First-principles data

Within HSE06, As2Te2Se (space group R-3m, No. 166) is found to have a calculated direct gap Eg^dir of 0.90 eV.
Ag2SiSeS2 (space group Cmc2_1, No. 36) was studied in HSE06, where its calculated direct gap Eg^dir equals 2.36 eV and its calculated energy gap including spin-orbit interaction equals 2.14 eV.
ScC2O4N2H4F (space group P4/n) was studied in HSE06, where its calculated direct gap Eg^dir equals 6.19 eV, its ρ_calc equals 1.88 g/cc and its formation energy with respect to competing phases equals -18 meV atom⁻¹.
Within HSE06, Sr2Se7O16 (space group P1, No. 1) is found to have a calculated direct gap Eg^dir of 4.73 eV and a calculated energy gap including spin-orbit interaction of 4.63 eV.
Within HSE06, Mo2InAgO8 (space group P2/c, No. 13) is found to have a calculated direct gap Eg^dir of 3.42 eV and a ρ_calc of 5.94 g/cc.
Within HSE06, BiAuK2 (space group Cmcm, No. 63) is found to have a calculated direct gap Eg^dir of 1.58 eV.
SnHfSe3 (space group Pnma, No. 62) was studied in HSE06, where its calculated direct gap Eg^dir equals 1.35 eV.
TlAuGeTe3 (space group P4/mcc) was studied in HSE06, where its calculated direct gap Eg^dir equals 0.81 eV.